r2SCAN gives the (011) surface of CdGeAsP (I212121) (ending in half a plane of As over Cd, from the bulk band edges) an ionization potential (IP) of 4.62 eV.

HSE06 predicts that the (100) surface plane of Ba3Hf2S7 (I4/mmm, no. 139) (Ba3Hf2S7 termination above Ba3Hf2S7, from the bulk band edges) has an ionization potential (IP) of 5.30 eV.

r2SCAN gives the La–vacancy pair moving on the Y sublattice in FOY (R-3m, no. 166) (rhombohedral, 3- charge state) a migration energy in the (0 0 1) plane of 3.46 eV, a maximum E_saddle among steps that move the dopant of 3.13 eV and an upper limit on E_mig for 3D diffusion of 4.11 eV.

r2SCAN gives the (0001) surface plane of MAX-phase Cr2GaN (Cr termination above N and, on the other side, Ga termination above Cr) a mean E_surf of 1.98 J m-2 and a tensile surface stress averaged over both faces and all in-plane directions of 2.2 N/m.

r2SCAN predicts that the (100) surface of Y3Pd (Pnma) (ending in Y over Pd) has a Δz of surface Y (positive away from the slab center) of -0.23 angstrom.

r2SCAN with HSE06 band edges predicts that a vacancy on the Se sublattice in chalcopyrite AgAlSe2 has a number of singly occupied orbitals in the +2 charge state of 0.00, a number of singly occupied orbitals in the 0 charge state of 0.00 and a number of singly occupied orbitals in the -1 charge state of 1.

r2SCAN with HSE06 band edges gives a vacancy on the O sublattice in barium tetragermanate-type BaO9Si4 (P321, no. 150) (on the 6g position, fractional coordinates 0.11, 0.79, 0.33) a number of singly occupied orbitals in the +2 charge state of 0.00, a number of singly occupied orbitals in the 0 charge state of 0.00, a number of singly occupied orbitals in the -1 charge state of 1 and a number of singly occupied orbitals in the -2 charge state of 0.00.

r2SCAN+rVV10 gives InSbSe (Pm, no. 6) a mean atomic volume of 33.4 Å^3/atom.

DD-RSH-CAM predicts that As vacancy in Mg3As2 (Ia-3) (site 8a at 0 0 0) has a (3+/2+) level relative to the valence band maximum of 0.67 eV, a (3+/2+) level's depth below the conduction band minimum of 1.65 eV, a (2+/1+) level relative to the valence band maximum of 0.74 eV, a (2+/1+) level's depth below the conduction band minimum of 1.58 eV, a (1+/0) level relative to the valence band maximum of 2.05 eV and a (1+/0) level's depth below the conduction band minimum of 0.28 eV.

DD-RSH-CAM predicts that a vacancy on the Cl sublattice in Cl2NbSe2 (P-1, no. 2) (atomic position 2i: 0.42, 0.85, 0.22) has a (1+/0) level relative to the valence band maximum of 1.41 eV, a (1+/0) level's depth below the conduction band minimum of 0.98 eV, a (0/1-) level relative to the valence band maximum of 1.44 eV and a (0/1-) level's depth below the conduction band minimum of 0.94 eV.

r2SCAN with HSE06 band edges gives a vacancy on the Si sublattice in As3PSi2Zn2 (C2, no. 5) a no-phonon line energy for hole trapping by the defect in charge state -2 of 1.00 eV, a Franck–Condon relaxation energy on hole trapping by the -2 charge state of 0.16 eV, an avg. phonon energy (h⁺ capture at q = -2) of 18 meV, a lower-bound estimate of the Huang–Rhys parameter S for hole trapping in charge state -2 of 8.9, a classical activation energy for non-radiative capture of a hole by the defect with charge -2 of 1.08 eV and an emission peak energy for radiative hole capture in charge state -2 of 0.84 eV.

r2SCAN with HSE06 band edges gives a vacancy on the Se sublattice in 4M-FSeY (2e site, x = 0.16, y = 0.25, z = 0.99, in the growth limit that most favours the defect) (remark: further charges may be stable) a formation energy E_f of the defect with charge +2 for a Fermi level at the top of the valence band of -2.35 eV, a formation energy E_f of the defect with charge +1 for a Fermi level at the top of the valence band of -0.13 eV and a formation energy E_f of the defect with charge 0 for a Fermi level at the top of the valence band of 2.48 eV.

r2SCAN+rVV10 with HSE06 band edges predicts that S on O's site in C10H12CdN4O4 (P-1) (site 2i at 0.13 0.29 0.89) (remark: further charges may be stable) has a (1+/0) level relative to the valence band maximum of 1.10 eV and a (1+/0) level's depth below the conduction band minimum of 3.83 eV.

r2SCAN with HSE06 band edges predicts that Nd at the Sr position in beta-CN2Sr (in the growth regime where the defect forms most readily) (remark: further charges may be stable) has a formation energy E_f of the defect with charge +1 for a Fermi level at the top of the valence band of -2.37 eV and a formation energy E_f of the defect with charge -1 for a Fermi level at the top of the valence band of 5.55 eV.

HSE06 predicts that Ca vacancy in SrCa4O5 (C2/m) (site 4i at 0.4 0 0.6) has a (2+/1-) level relative to the valence band maximum of 0.52 eV, a (2+/1-) level's depth below the conduction band minimum of 4.64 eV, a (1-/2-) level relative to the valence band maximum of 0.95 eV and a (1-/2-) level's depth below the conduction band minimum of 4.21 eV.

HSE06 gives the (001) surface plane of Ag3S2SbSe2 (C2, no. 5) (a half-occupied layer of Ag termination above Se, from the bulk band edges) an ionization potential (IP) of 5.84 eV.

HSE06 predicts that a pair made of a vacancy on the As sublattice and Zn at the Ga position in zinc-blende AsGa (F-43m, no. 216) (remark: v_As can rearrange into a lower defect) has a pairing energy (> 0 is attractive) for EF at the VBM of 1.22 eV, a pairing energy (> 0 is attractive) for EF at midgap of 0.75 eV and a pairing energy (> 0 is attractive) for neutral pair from neutral constituents of 1.70 eV.

HSE06 predicts that Mg on Al's site in InAl4Sb5 (Imm2) (site 4d at 0 0.2 0.0) has a (0/1-) level relative to the valence band maximum of 0.03 eV and a (0/1-) level's depth below the conduction band minimum of 1.57 eV.

r2SCAN predicts that the (10-11) surface of PrNi4B (P6/mmm) (ending in half a plane of Pr over Ni) has a Δz of surface Pr (positive away from the slab center) of 0.10 angstrom.

r2SCAN gives the (001) surface plane of PVZr (Pnma, no. 62) (Zr termination above P) a surface energy σ of 2.39 J m-2.

HSE06 gives O vacancy in SrBiO2Br (Cmcm) (remark: further charges may be stable) a (2+/0) level relative to the valence band maximum of 2.12 eV, a (2+/0) level's depth below the conduction band minimum of 2.14 eV, a (0/1-) level relative to the valence band maximum of 3.90 eV and a (0/1-) level's depth below the conduction band minimum of 0.35 eV.

HSE06 gives an Al-on-Sn antisite in Al2Ca2O9Sn2 (Pbcn, no. 60) (remark: further charges may be stable) a (2+/1+) level relative to the valence band maximum of 0.39 eV, a (2+/1+) level's depth below the conduction band minimum of 4.45 eV, a (1+/1-) level relative to the valence band maximum of 1.25 eV and a (1+/1-) level's depth below the conduction band minimum of 3.58 eV.

r2SCAN gives the (100) surface plane of MgPdSi (P21/c, no. 14) (MgSi termination above Pd) a vacuum work function of 4.13 eV.

r2SCAN gives a neutral vacancy on the Ga sublattice in Al5Ga4 (Cmmm, no. 65) (Ga-rich growth conditions) an unrelaxed E_form of 0.52 eV.

r2SCAN with HSE06 band edges gives S at the F position in perovskite F3KMg (remark: further charges may be stable) a no-phonon line energy for hole trapping by the defect in charge state -1 of 5.33 eV, a Franck–Condon relaxation energy on hole trapping by the -1 charge state of 1.22 eV, an avg. phonon energy (h⁺ capture at q = -1) of 55 meV, a lower-bound estimate of the Huang–Rhys parameter S for hole trapping in charge state -1 of 22.3, a classical activation energy for non-radiative capture of a hole by the defect with charge -1 of 3.46 eV and an emission peak energy for radiative hole capture in charge state -1 of 4.11 eV.

r2SCAN gives the (021) surface of Ba4Ru3O10 (Cmce) (ending in Ba over BaO, from the bulk band edges) an ionization potential (IP) of 2.60 eV.

r2SCAN predicts that the (10-11) surface plane of HfNi3 (R-3m, no. 166) (a half-occupied layer of Ni termination above 2 Ni and Ni) has a vacuum work function of 4.59 eV.

r2SCAN+rVV10 gives InS2Tl3 (C2/m, no. 12) a nearest-neighbour In–S distance of 2.67 angstrom and a nearest-neighbour Tl–S distance of 2.87 angstrom.

r2SCAN with HSE06 band edges predicts that a P-on-Si antisite in chalcopyrite P2SiZn has a no-phonon line energy for hole trapping by the defect in charge state 0 of 1.72 eV, a Franck–Condon relaxation energy on hole trapping by the 0 charge state of 0.22 eV, an avg. phonon energy (h⁺ capture at q = 0) of 38 meV, a lower-bound estimate of the Huang–Rhys parameter S for hole trapping in charge state 0 of 5.9, a classical activation energy for non-radiative capture of a hole by the defect with charge 0 of 2.53 eV and an emission peak energy for radiative hole capture in charge state 0 of 1.50 eV.

r2SCAN with HSE06 band edges predicts that N at the O position in AlInO4Zn (Cmcm, no. 63) (on the 8g position, fractional coordinates 0.24, 0.51, 0.25) has a 300 K emission peak width (FWHM) for capture of a CBM electron by the 0 charge state of 0.62 eV.

PBE0 predicts that a pair made of C at the N position and B at the Si position in sinoite (N2OSi2) (remark: B_Si–C_N can rearrange into a lower defect) has a pairing energy (> 0 is attractive) for B_Si^0 + C_N^0 -> (B_Si-C_N)^0 of 0.70 eV, a pairing energy (> 0 is attractive) for B_Si^1- + C_N^0 -> (B_Si-C_N)^1- of 0.32 eV and a pairing energy (> 0 is attractive) for B_Si^1- + C_N^1- -> (B_Si-C_N)^2- of -1.10 eV.

r2SCAN+rVV10 with HSE06 band edges predicts that Br at the Se position in In6Se7 (P21/m, no. 11) (crystallographic site 2e, x/a = 0.83, y/b = 0.25, z/c = 0.97) (remark: further charges may be stable) has a (1+/0) level relative to the valence band maximum of 0.30 eV and a (1+/0) level's depth below the conduction band minimum of 0.00 eV.